{"compound": "(110)-oriented Fe2Co2PtNi surface", "space_group": "P4/mmm, No. 123", "system": "8.2 Å film", "method": "GGA-PBE", "largest atomic spin magnetic moment [Bohr magnetons]": 2.978}